{"compound": "ordered KTa0.5Nb0.5O3", "space_group": "R3m, No. 160", "system": "+4.5% biaxial strain in the (0001) plane", "method": "PBE", "electron effective mass m* [m0]": 1.67}
{"compound": "AsB3Ga3N5", "space_group": "Cm, No. 8", "system": "+2.4% uniaxial strain along [100], other dimensions held", "method": "PBEsol", "remark": "doubtful: the gap is so narrow that the bands may be inverted", "electron effective mass m* [m0]": 0.37}
{"compound": "tin oxide (SnO2)", "space_group": "P3121, No. 152", "method": "GLLB-SC", "electron effective mass m* [m0]": 0.44, "lab value": "SnO2 (P42/mnm): electron mass = 0.3 m_e (density-of-states)"}
{"compound": "ordered Mg0.5Zn0.5Cl2", "space_group": "C2/m, No. 12", "system": "+1.6% biaxial strain in the (100) plane", "method": "PBEsol+D3", "electron effective mass m* [m0]": 0.40}
{"compound": "yttrium scandium indium nitride (Y3Sc2InN6)", "space_group": "Cm, No. 8", "system": "-2.25% biaxial strain in the (010) plane, other dimensions held", "method": "PBEsol", "electron effective mass m* [m0]": 0.32}
{"compound": "ordered NaTa0.5Nb0.5O3", "space_group": "R-3, No. 148", "method": "PBEsol", "remark": "doubtful", "electron effective mass m* [m0]": 0.46}
{"compound": "magnesium titanium sulfide (MgTiS3)", "space_group": "Cm, No. 8", "method": "r2SCAN", "remark": "doubtful: the gap is so narrow that the bands may be inverted", "electron effective mass m* [m0]": 0.61}
{"compound": "lead zirconium titanium oxide (Pb3ZrTi2O9)", "space_group": "Pmm2, No. 25", "system": "+1% biaxial strain in the (010) plane", "method": "GLLB-SC", "remark": "doubtful", "electron effective mass m* [m0]": 1.58}
{"compound": "ScInO3", "space_group": "P63/mmc", "method": "r2SCAN", "electron effective mass m* [m0]": 0.32}
{"compound": "strontium vanadium oxide (Sr3VO4)", "space_group": "Pm-3m, No. 221", "method": "PBEsol", "electron effective mass m* [m0]": 1.48}
{"compound": "indium aluminum phosphide (In5AlP6)", "space_group": "Pm, No. 6", "method": "LDA", "electron effective mass m* [m0]": 0.06}
{"compound": "brannerite-type CdV2O6", "space_group": "C2/m", "system": "+2% biaxial strain in the (010) plane", "method": "r2SCAN+rVV10", "electron effective mass m* [m0]": 1.64}
{"compound": "ordered GeZr0.5Hf0.5O3", "space_group": "Pmm2, No. 25", "method": "PBEsol", "electron effective mass m* [m0]": 0.55}
{"compound": "rhombohedral double perovskite Ba2BiO6Ta", "system": "-1.6% biaxial strain in the (0001) plane", "method": "r2SCAN", "electron effective mass m* [m0]": 0.52}
{"compound": "silver copper bromide (AgCu2Br3)", "space_group": "I-4m2, No. 119", "method": "GFN1-xTB (tight binding)", "electron effective mass m* [m0]": 0.46}
{"compound": "ordered ScIn0.5Ga0.5O3", "space_group": "R3, No. 146", "system": "-3% uniaxial strain along [0001]", "method": "revPBE", "electron effective mass m* [m0]": 0.40}
{"compound": "ordered K0.5Li0.5TaO3", "space_group": "R32, No. 155", "method": "PBEsol", "electron effective mass m* [m0]": 0.48}
{"compound": "ordered Li0.8Na0.2F", "space_group": "I4/mmm, No. 139", "system": "+3.38% shear strain between [001] and [100]", "method": "vdW-DF-cx", "electron effective mass m* [m0]": 0.79}
{"compound": "CO4Si", "space_group": "F-43m, No. 216", "method": "PBE", "electron effective mass m* [m0]": 0.71}
{"compound": "NaLi2F3", "space_group": "P21/m", "method": "PBE+D4", "electron effective mass m* [m0]": 0.74}
{"compound": "LiBO2", "space_group": "P21/c", "system": "at 4 GPa", "method": "PBEsol", "remark": "doubtful", "electron effective mass m* [m0]": 2.30}
{"compound": "O3SiZn", "space_group": "Ibam, No. 72", "system": "-0.5% uniaxial strain along [010]", "method": "PBEsol", "electron effective mass m* [m0]": 0.46}
{"compound": "ordered Si0.5Ge0.5", "space_group": "R3m, No. 160", "method": "rSCAN", "electron effective mass m* [m0]": 0.26}
{"compound": "ordered InTe0.125S0.125Se0.75", "space_group": "R3m, No. 160", "method": "PBEsol+D3(BJ)", "remark": "doubtful: the gap is so narrow that the bands may be inverted", "electron effective mass m* [m0]": 0.07}